First-principles data

We ran MACE-MPA-0 (machine-learned potential) on monoclinic Ba2Cu3AgO4 (#12) and found that its bulk modulus is 60 GPa.

When the (100) surface plane of tetragonal MgTe (magnesium telluride) (#136) (3.9 Å film) is calculated with r²SCAN, the ionisation energy is 5.94 eV.